Calculated properties

formula, symmetry, system, method, remark, result
BiCl3 on clean Cu(111), -, "adsorbed as the whole molecule, 1.14 per square nanometre", r²SCAN+rVV10, "at best metastable, as a reacted form is lower in r2SCAN+rVV10", adsorbate net charge from Bader analysis -0.42 e; work function shift upon adsorption -1.69 eV
Si(100)-(2×1):H with H–Si–Si–H dimers, -, "Cl atom (in Cl3Zr; bonded to Zr; one of 3 alike) of the adsorbed product of the step Si-H* + ZrCl4 → Si-ZrCl3* + HCl, θ = 0.85 nm⁻²", r²SCAN ΔSCF on r²SCAN+rVV10 geometries, "its lab check passed, but had no case like this; the product may have lower forms", "Cl 2p3/2 binding energy (referenced to the vacuum level of the adsorbate-free surface, calibrated to one measured line) 204.18 eV"
t-zirconia, -, point defect Re_Zr, r²SCAN with HSE06 band edges, "spin-orbit coupling matters here, and is left out; less sure for a partly filled d or f shell; the host's gap may be too narrow", (0/−) defect level above the top of the valence band 4.40 eV; (0/−) defect level below the bottom of the conduction band 1.31 eV
"Pca2₁ Hf0.5Zr0.5O2 with 3.12% Mg on cation sites, compensated by vacancies on 1.56% of O sites", -, "epitaxial constraint: polar phase (001), biaxial strain -1%, orientation of lowest energy for this phase, 1 SQS, Zr16Hf15MgO63", HSE06 on r²SCAN+rVV10 geometries, not checked against measurements, "shift of the highest occupied level from its position in the polar Pca2_1 film, using anion alignment 0.00 eV; CBO with respect to the polar Pca21 film, aligned at the anions 0.00 eV"
amorphous indium zinc oxide with an atomic In:Zn ratio of 1:1, -, "O atom (bonded to 3 In and 1 Zn; 1.57 Å from the defect) at interstitial H (charge +1; as a hydroxyl; nearest metals Zn at 2.4 Å, Zn at 2.6 Å, In at 2.6 Å, In at 2.8 Å and In at 3.0 Å)", r²SCAN, "not checked against measurements; a learned potential made the glass; without the cell's charged background, about 0.2 eV higher per unit of positive charge; with the core hole its sign may differ", "O 1s binding energy shift in the initial-state approximation, relative to the O mean in the pristine film -0.04 eV; initial-state O 1s core-level binding energy shift relative to the same atom in the defect-free structure 0.47 eV"
wurtzite ZnO, P63mc, "Co on Zn's site, charge +1, spin 2, about Cs symmetry, nucleus: O with 1 Co at 1.86 Å and 3 Zn at 2.02 to 2.06 Å, 1.86 Å from the atom with the most spin", r²SCAN on HSE06 geometries, -, ¹⁷O quadrupolar coupling constant CQ -0.88 MHz; net unpaired spin inside the atomic Voronoi polyhedron 0.218 electrons
SiClN(C(CH3)(NCH3))(CH3) adsorbed on Sc/Si-terminated ScSi(010) (axes c < a < b), -, -, rev-vdW-DF2, "the program warned about an electronic state; some starts fell apart, so it may be short-lived", shortest N–Sc bond length between adsorbate and surface 1.99 angstrom; shortest C–Sc bond length between adsorbate and surface 2.38 angstrom; nearest-neighbor distance from adsorbate Si to surface Si 2.42 angstrom; shortest Si–Sc bond length between adsorbate and surface 2.59 angstrom; shortest Cl–Sc bond length between adsorbate and surface 2.51 angstrom; largest C-N bond length inside the adsorbate 1.50 angstrom
"amorphous multicomponent oxide with In, Ga and Zn cations in a mole ratio of 4:1:1", -, "O atom (bonded to 4 In; 2.72 Å from the defect) at an O vacancy holding one H (charge +1; as H on metal; the missing O was bonded to 3 In and 1 Ga; nearest metals In at 2.2 Å, In at 2.3 Å, Zn at 2.8 Å, In at 2.8 Å and Ga at 3.3 Å)", LAK on r²SCAN geometries, such values missed their lab check; a learned potential made the glass, C_Q(¹⁷O) 1.99 MHz
"amorphous multicomponent oxide with In, Ga and Zn cations in a mole ratio of 3:1:1", -, "Ga atom (bonded to 5 O; 3.45 Å from the defect) at interstitial H (charge -1; as H on metal; nearest metals In at 2.0 Å, In at 2.0 Å, In at 2.8 Å, In at 2.9 Å and In at 3.0 Å)", LAK on r²SCAN geometries, such values missed their lab check; a learned potential made the glass; usually not the lowest form at this charge; includes a lasting rearrangement of the glass, ⁷¹Ga C_Q 6.4 MHz
3C-silicon carbide, "F-43m, No. 216", "point defect Cd_Si, defect charge -2, concentration 1e20 cm⁻³, carrier-phonon scattering not included", HSE06 (partly with r²SCAN force constants) + T-matrix and Boltzmann transport, "the same calculation in r2SCAN missed its lab check on dopants that give free carriers; the defect's scattering is probably a little low; may not be converged in the phonon mesh; from a small supercell, whose images affect the defect strongly", phonon thermal conductivity at room temperature with defect-induced force-constant changes but no mass difference 331 W/m-K
gaseous Sb(OEt), -, name: ethoxoantimony, PBE0-D3(BJ)//ωB97X-D3(BJ), "the singlet is spin-contaminated, so the true gap is probably about twice this", S–T gap E_singlet − E_triplet (without ZPVE) 0.27 eV
gaseous Ga(NMe2), -, name: (dimethylamido)gallium, binary-encounter-Bethe (BEB) theory on Hartree-Fock orbitals with an ωB97M-V threshold, not checked against measurements, electron-impact TICS at 50 eV 10.9 Å²; electron-impact TICS at 70 eV 11.4 Å²; electron-impact TICS at 100 eV 11.0 Å²; electron-impact TICS at 200 eV 8.79 Å²; electron-impact TICS at 500 eV 5.32 Å²; electron-impact TICS at 1000 eV 3.31 Å²
gas-phase ion-pair dissociation e⁻ + SbCl2Br → SbClBr⁺ + Cl⁻ + e⁻, -, -, PBE0-D3(BJ)//ωB97X-D3(BJ), not checked against measurements, thermodynamic threshold energy at 0 K 8.01 eV
"Cl atom transfer from adsorbed SiHCl3 to the Si-terminated CoSi2(111) surface, leaving SiHCl2*", -, -, optB88-vdW//rev-vdW-DF2, the same calculation in rev-vdW-DF2 missed its lab check, activation energy from the adsorbed reactant 1.11 eV; apparent activation energy relative to the gas-phase reactant 0.61 eV
carbon, "Fd-3m, No. 227", "C_i–C_i pair, charge -1, spin 1/2, about C1 symmetry, nucleus: C with 3 C at 1.28 to 1.38 Å, part of the defect, 2.4 Å from the atom with the most spin", r²SCAN on HSE06 geometries, -, net unpaired spin inside the atomic Voronoi polyhedron 0.041 electrons
clean W(110) surface, -, "reaction HexSH → C6H13S* + H* (by C-H scission; HexSH = hexanethiol), A = 1.13 nm², P = 10 Pa", transition-state theory on r²SCAN+rVV10, this method missed its lab check on sticking probabilities; with estimated vibrations, "lg(r_net / s⁻¹) per site, competing pathways excluded, T = 150 °C 4.4; lg(r_net / s⁻¹) per site, competing pathways excluded, T = 250 °C 4.3; lg(r_net / s⁻¹) per site, competing pathways excluded, T = 350 °C 4.3; lg(r_net / s⁻¹) per site, competing pathways excluded, T = 450 °C 4.3"
zinc-blende indium arsenide, "F-43m, No. 216", point defect Cu_i, DD-RSH-CAM + a hydrogenic model with r²SCAN's band mass, "a lower state may be missing; spin-orbit coupling matters here, and is left out; less sure for a partly filled d or f shell; this method missed its lab check", (+/0) defect level above the top of the valence band 0.53 eV; (+/0) defect level below the bottom of the conduction band 0.00 eV
gas-phase reaction Al2(CH3CH(CH2)CH3)6 → 2 Al(CH3CH(CH2)CH3)3, -, -, optB88-vdW//PBE0-D3(BJ), not checked against measurements, ΔH_298 of dissociation 69.8 kJ/mol
gas-phase dissociative electron attachment e⁻ + GaH2(OMe) → GaH2 + OCH3⁻, -, -, B2GP-PLYP-D3(BJ)//ωB97X-D3(BJ), not checked against measurements, thermodynamic threshold energy at 0 K 2.58 eV
low-density non-crystalline InGaZnO4 (mass density 5.53 g/cm³), -, "Zn atom (bonded to 4 O at 1.86 to 2.23 Å), pristine, quenched model 5", LAK on r²SCAN geometries, such values missed their lab check; a learned potential made the glass, QCC C_Q for Zn-67 31.1 MHz
dissociation of adsorbed CHCHCHCCCHO into adsorbed CCHCHCCCHO and H on Ir(211), -, -, RPBE//rev-vdW-DF2, -, activation energy from the adsorbed reactant 0.84 eV
gas-phase dissociative ionization e⁻ + Rh(MeCp)(cod) → Rh(MeCp)⁺ + cod + 2 e⁻, -, "cod: 1,5-cyclooctadiene", B2GP-PLYP-D3(BJ)//ωB97X-D3(BJ), not checked against measurements, thermodynamic threshold energy at 0 K 10.44 eV
the 180° domain wall on (11-20) in wurtzite Al0.917Ga0.083N, -, "the armchair inversion boundary, one random arrangement of 240 sites", LDA on r²SCAN+rVV10 geometries, not checked against measurements, "domain-wall energy 316 mJ/m²; mean domain-wall motion barrier (rigid planar wall, one step) 304 mJ/m²"
a free-standing (011) film of 5 cation layers cut from polar orthorhombic (Pmn21) HfO2, -, "indexed on a 3.4 × 5.1 × 3.8 Å cell, with 2 H2O taken up on each face per 43 Å² cell, faces named by its polarization as cut", r²SCAN on r²SCAN+rVV10 geometries, "the same calculation in r2SCAN+rVV10 missed its lab check; the film left that phase as it relaxed, and what it became depends on the search; rough, as the bare film leaves this phase", adsorption energy per H2O relative to the bare film (negative if favorable) -1.424 eV
an adlayer of CHC on Mo(321), -, 1.11 nm² cell, optB88-vdW//rev-vdW-DF2, "the surface itself rearranges; a forced packing, past saturation", "E_form per adsorbate (mean, 12.6 nm⁻², reference states CH4(g), H2(g)) 2.82 eV"
α-cristobalite SiO2(101) with 4.9 Cl per nm², -, "etch step (*O)3SiCl + HF(g) + H2O(g) → (*O)3SiF + HCl(g) + H2O(g) (HF replacing Cl, with H2O as the proton's relay), 1.63 nm² cell", transition-state theory on HSE06-D3(BJ)//r²SCAN+rVV10 with a CCSD(T) cluster correction, r2SCAN+rVV10 missed its lab check on barriers; a higher saddle may lie on the way, log10 of the elementary-step rate constant in s⁻¹ from the adsorbed state at T = 25 °C -6.0; log10 of the elementary-step rate constant in s⁻¹ from the adsorbed state at T = 250 °C 0.8; log10 of the elementary-step rate constant in s⁻¹ from the adsorbed state at T = 600 °C 4.4
hydrogenated amorphous silicon carbonitride (SiCN:H) with 39% H (modelled as Si36N22C28H54), -, "reaction Si-H + HF → Si-F + H2 of one molecule with one Si-H bond, at one 1.49 Å bond picked for a low transition state, with the attacked Si bonded to 1 H, 2 N and 1 C, and the leaving H to 1 Si, in the product", r²SCAN+rVV10, the glass is a bond-switching model, distance of the molecule's fluorine atom from the attacked silicon atom 1.62 angstrom
Cu segregated at the Σ5 (310)[001] symmetric tilt grain boundary in fcc Al, -, "substituting for Al in the grain-boundary plane, one solute per 1.01 nm² of GB area", r²SCAN, this method missed its lab check, impurity segregation energy with respect to the substitutional position in bulk Al (negative = attractive) -0.33 eV
elementary step CH2NH* + * → CH2* + NH* on Si-terminated NiSi2(111), -, -, harmonic transition-state theory on RPBE//rev-vdW-DF2, -, "log10 of the forward rate constant in s⁻¹ at 200 °C -3.2; log10 of the forward rate constant in s⁻¹ at 300 °C -0.3; log10 of the forward rate constant in s⁻¹ at 400 °C 1.7; log10 of the reverse rate constant in s⁻¹ at 300 °C, per site at unit coverages 4.4; log10 of the fraction of gas-phase collisions with the surface that lead to reaction at 300 °C -11.3"
"InN(0001)-2×2, N adatom structure, H-covered", -, "reaction H* + H* → H2(g) (recombinative desorption) at an adatom and the nearest rest atom (N-H and In-H), 1.30 nm² supercell", transition-state theory on RPBE//r²SCAN+rVV10, r2SCAN+rVV10 missed its lab check on barriers, log10 k (k in s⁻¹) at 400 °C -4.7; log10 k (k in s⁻¹) at 550 °C -1.3; log10 k (k in s⁻¹) at 700 °C 1.0
β-Si3N4(0001) surface terminated with 6.0 OH nm⁻² and 6.0 NH nm⁻², -, "(ethylcyclopentadienyl)(pyrrolyl)ruthenium adsorbed, A = 1.50 nm², P = 10 Pa", transition-state theory on ωB97M-V//r²SCAN+rVV10, not checked against measurements; the slab has a lower form, "log10 of the equilibrium site occupancy (fraction of sites) by the intact molecule at 250 °C, neglecting reactions -4.7"
formation of CuH(OH)Cl from CuCl and H2O by gas-phase oxidative addition, -, -, transition-state theory with Eckart tunneling on CCSD(T)//ωB97X-D3(BJ), "the same calculation in ωB97M-V missed its lab check on rates; needs a change of spin, so may be far slower; may be far slower at low pressure; a path in another spin may be far faster; its basis overbinds saddles with such heavy atoms, so the barrier is probably too low", log10 of the high-pressure-limit rate constant (cm³ molecule⁻¹ s⁻¹) for the triplet pathway at 100 °C -52.3; log10 of the high-pressure-limit rate constant (cm³ molecule⁻¹ s⁻¹) for the triplet pathway at 200 °C -43.7; log10 of the high-pressure-limit rate constant (cm³ molecule⁻¹ s⁻¹) for the triplet pathway at 300 °C -38.1; log10 of the high-pressure-limit rate constant (cm³ molecule⁻¹ s⁻¹) for the triplet pathway at 400 °C -34.0